{"compound": "rhombohedral InGa3S4", "space_group": "No. 160", "system": "neutral v(In), 32-atom host supercell", "method": "HSE06+D3(BJ)", "computed energy separation between the highest filled and lowest empty states [eV]": 0.000, "maximum atom-resolved spin moment [Bohr magnetons]": 0.232}
{"compound": "stannite CZGS", "space_group": "No. 121", "system": "Cr(Cu), sublattice concentration 1/10", "method": "DD-r²SCANH", "computed energy separation between the highest filled and lowest empty states [eV]": 0.954, "net μ_spin per cell [Bohr magnetons]": 5, "maximum atom-resolved spin moment [Bohr magnetons]": 4.112}
{"compound": "trigonal Ge11Si5", "space_group": "No. 156", "system": "neutral v(Ge) (site 2 of 11), 48-atom host supercell", "method": "DFT (PBEsol)", "computed energy separation between the highest filled and lowest empty states [eV]": 0.000}
{"compound": "trigonal HgZn2S2Te", "space_group": "No. 156", "system": "As(S) (next to 1 Hg and 3 Zn), sublattice concentration 1/8", "method": "SG4", "computed energy separation between the highest filled and lowest empty states [eV]": 0.000}
{"compound": "hexagonal WMo3S6Te2", "space_group": "No. 187", "system": "Nb(Mo) (next to 6 S), sublattice concentration 1/9", "method": "r²SCAN+rVV10", "computed energy separation between the highest filled and lowest empty states [eV]": 0.000}
{"compound": "rhombohedral Ga6AlAs6Sb", "space_group": "No. 160", "method": "DFT (LDA)", "computed energy separation between the highest filled and lowest empty states [eV]": 0.000}
{"compound": "triclinic In2AsSb", "space_group": "No. 1", "system": "Se(Sb) (site 1 of 2), sublattice concentration 1/8", "method": "hybrid DFT (HSE06)", "computed energy separation between the highest filled and lowest empty states [eV]": 0.000}
{"compound": "trigonal HfSnSe4", "space_group": "No. 164", "system": "vanadium incorporated on the Sn sublattice, sublattice concentration 1/6", "method": "HSEsol", "remark": "doubtful", "computed energy separation between the highest filled and lowest empty states [eV]": 0.129, "net μ_spin per cell [Bohr magnetons]": 1}
{"compound": "orthorhombic TaNb3N4", "space_group": "No. 38", "system": "Bi(Nb) (site 2 of 3), sublattice concentration 1/9", "method": "hybrid DFT (HSE06)", "computed energy separation between the highest filled and lowest empty states [eV]": 0.128}
{"compound": "orthorhombic ZnInNO", "space_group": "No. 26", "system": "Ga(In), sublattice concentration 1/8", "method": "BEEF-vdW", "computed energy separation between the highest filled and lowest empty states [eV]": 0.039}
{"compound": "chalcopyrite zinc silicon diarsenide", "system": "Ir(Si), sublattice concentration 1/8", "method": "hybrid DFT (HSE06)", "computed energy separation between the highest filled and lowest empty states [eV]": 0.000}
{"compound": "tetragonal InAs (indium(III) arsenide)", "space_group": "No. 136", "method": "PBEsol+D3", "computed energy separation between the highest filled and lowest empty states [eV]": 0.000}
{"compound": "ScMnAlS4", "space_group": "Imma", "method": "AM05", "computed energy separation between the highest filled and lowest empty states [eV]": 0.044}
{"compound": "orthorhombic CdSnAsSb", "space_group": "No. 24", "system": "P(Sb), x_P = 12.5%", "method": "DFT (PBEsol)", "computed energy separation between the highest filled and lowest empty states [eV]": 0.000}
{"compound": "hexagonal WMo2SnS8", "space_group": "No. 187", "system": "neutral S(Mo), 48-atom host supercell", "method": "r²SCAN+D3(BJ)", "computed energy separation between the highest filled and lowest empty states [eV]": 0.040}
{"compound": "triclinic H2InAsO5", "space_group": "No. 2", "system": "Sn(As), sublattice concentration 1/4", "method": "AM05", "computed energy separation between the highest filled and lowest empty states [eV]": 0.634}
{"compound": "Ga4PAs2Sb", "space_group": "Pm", "method": "BEEF-vdW", "computed energy separation between the highest filled and lowest empty states [eV]": 0.156}
{"compound": "rhombohedral InAl4PAs4", "space_group": "No. 160", "system": "Ge(As) (site 3 of 4), sublattice concentration 1/16", "method": "hybrid DFT (HSE06)", "computed energy separation between the highest filled and lowest empty states [eV]": 0.000}
{"compound": "Ga4Al2P3As3", "space_group": "Pm", "system": "Sn substituting for P (site 1 of 3), 1 in 6", "method": "DFT (PBEsol)", "computed energy separation between the highest filled and lowest empty states [eV]": 0.000}
{"compound": "monoclinic PbCdSe2", "space_group": "No. 12", "method": "DFT (PBEsol)", "computed energy separation between the highest filled and lowest empty states [eV]": 0.153}
{"compound": "triclinic Li3IrO4", "space_group": "No. 2", "method": "hybrid DFT (HSE06)", "computed energy separation between the highest filled and lowest empty states [eV]": 2.043, "maximum atom-resolved spin moment [Bohr magnetons]": 1.192}
{"compound": "monoclinic AgGaSe2O8", "space_group": "No. 12", "system": "neutral v(Ga), 48-atom host supercell", "method": "RS-DDH", "remark": "doubtful: the k-mesh, or the interpolation on it, may be too coarse", "computed energy separation between the highest filled and lowest empty states [eV]": 0.859}
{"compound": "orthorhombic Zn3WN4", "space_group": "No. 31", "system": "Bi(Zn) (site 2 of 2), sublattice concentration 1/12", "method": "r²SCAN0", "computed energy separation between the highest filled and lowest empty states [eV]": 1.695, "net μ_spin per cell [Bohr magnetons]": 1, "maximum atom-resolved spin moment [Bohr magnetons]": 0.145}
{"compound": "monoclinic Cu2Ti3O8", "space_group": "No. 12", "system": "neutral Li(i), 26-atom host supercell", "method": "GAM", "remark": "not the ground state", "computed energy separation between the highest filled and lowest empty states [eV]": 0.000}
{"compound": "Hg3Se2Te", "space_group": "Cc", "system": "As substituting for Te, 1 in 6", "method": "hybrid DFT (HSE06)", "computed energy separation between the highest filled and lowest empty states [eV]": 0.000}
{"compound": "monoclinic CdHgSeTe", "space_group": "No. 8", "method": "DFT (PBEsol)", "computed energy separation between the highest filled and lowest empty states [eV]": 0.000}
{"compound": "trigonal MgZn5S3Te3", "space_group": "No. 156", "system": "neutral Zn(Te) (site 1 of 3), 36-atom host supercell", "method": "DFT (r2SCAN)", "computed energy separation between the highest filled and lowest empty states [eV]": 0.186}
{"compound": "In6GaPAs6", "space_group": "Imm2", "system": "neutral As vacancy (site 1 of 6), 28-atom cell", "method": "DFT (r2SCAN)", "computed energy separation between the highest filled and lowest empty states [eV]": 0.000}
{"compound": "tetragonal LaPd6In", "space_group": "No. 123", "system": "Hg(In), sublattice concentration 1/4", "method": "DFT (r2SCAN)", "computed energy separation between the highest filled and lowest empty states [eV]": 0.000}
{"compound": "monoclinic Co3Se4O10Cl2", "space_group": "No. 12", "system": "Cu(Co) (site 2 of 2), sublattice concentration 1/6", "method": "DFT (PBEsol)", "computed energy separation between the highest filled and lowest empty states [eV]": 0.049}
{"compound": "tetragonal In4As3Sb", "space_group": "No. 115", "method": "hybrid DFT (HSE06)", "computed energy separation between the highest filled and lowest empty states [eV]": 0.166}
{"compound": "monoclinic KH3Cu2Se2O10", "space_group": "No. 12", "system": "neutral v(Cu), 36-atom host supercell", "method": "PBEsol0", "computed energy separation between the highest filled and lowest empty states [eV]": 2.220, "net μ_spin per cell [Bohr magnetons]": 1, "maximum atom-resolved spin moment [Bohr magnetons]": 0.787}